DFT results

We ran harmonic transition-state theory on RPBE//rev-vdW-DF2 on the surface reaction H₂O(ads) + O(ads) → 2 OH(ads) on Si-terminated Mo₃Si(110) and found that its base-10 logarithm of the per-site reverse rate constant in s⁻¹ at 300 °C and unit coverages is 6.6. When the reaction Ti(CH3)2Cp2* → Ti(CH2)(CH3)Cp2* + H* on Si-terminated TiSi(210) (axes b < c < a) is calculated with harmonic transition-state theory on RPBE//rev-vdW-DF2 (remark: the barrier may be too low, as DFT didn't follow the whole path), the base-10 logarithm of the per-site reverse rate constant in s⁻¹ at 300 °C and unit coverages is 6.1 and the log10 of the probability of reaction per surface impingement from the gas at 300 °C is -17.5. When splitting of chemisorbed N(CH₃)₂ into adsorbed CH₃NCH₂ and a hydrogen adatom on Si-terminated WSi₂(112) with the tetragonal structure is calculated with harmonic transition-state theory on rev-vdW-DF2 (remark: this method missed its lab check on barriers; the surface itself rearranges), the base-10 logarithm of the per-site reverse rate constant in s⁻¹ at 300 °C and unit coverages is 5.7. When the reaction Co(CH2CHCH2)* → Co* + CH2CHCH2* on Co/Si-terminated CoSi(100) precovered with 8.5 SiCl per nm² (1.17 nm² cell) is calculated with harmonic transition-state theory on r²SCAN+rVV10//rev-vdW-DF2 (remark: the same calculation in rev-vdW-DF2 missed its lab check on clean surfaces' barriers; the layer rearranges into a higher form than its reference, and a lower one may exist; the energy of spin polarization is rev-vdW-DF2's; the program warned about an electronic state; an adsorbed state may be short-lived; the search may have missed a lower arrangement of the layer; a lower path may have been missed; no saddle, and the path may rise further; the slab's lower magnetic state isn't used), the base-10 logarithm of the per-site reverse rate constant in s⁻¹ at 300 °C and unit coverages is 3.8. When the surface reaction CH₃I_ads → CH₃_ads + I_ads on HfN(100), Hf/N termination is calculated with harmonic transition-state theory on RPBE//rev-vdW-DF2 (remark: the program warned about an electronic state; no saddle, as the path falls straight to the products; a reactant or product has no intact minimum), the base-10 logarithm of the per-site reverse rate constant in s⁻¹ at 300 °C and unit coverages is -11.4. We ran harmonic transition-state theory on r²SCAN+rVV10//rev-vdW-DF2 on the conversion of adsorbed MoO₂I₂ and adsorbed hydrogen into adsorbed MoO₂I and adsorbed HI on Mo(110) (remark: the same calculation in rev-vdW-DF2 missed its lab check on barriers; a bond is so stretched that an adsorbate may be little more than its pieces; no saddle, and the path may rise further) and found that its base-10 logarithm of the per-site reverse rate constant in s⁻¹ at 300 °C and unit coverages is 12.6. When surface decomposition of CHNH* to HCN* + H* on the Al termination of θ-CuAl₂(001) is calculated with harmonic transition-state theory on r²SCAN+rVV10//rev-vdW-DF2 (remark: the same calculation in rev-vdW-DF2 missed its lab check on barriers; the surface itself rearranges), the base-10 logarithm of the per-site reverse rate constant in s⁻¹ at 300 °C and unit coverages is 4.2. We ran harmonic transition-state theory on optB88-vdW//rev-vdW-DF2 on the reaction of adsorbed Al(C₂H₅)₃ with adsorbed TiF₄ to give adsorbed Al(C₂H₅)₃F and adsorbed TiF₃ on Al-terminated γ-TiAl(110) (remark: the same calculation in rev-vdW-DF2 missed its lab check on barriers; a lower minimum than the products' lies just after the saddle; only an estimate, as no saddle converged) and found that its base-10 logarithm of the per-site reverse rate constant in s⁻¹ at 300 °C and unit coverages is 8.6.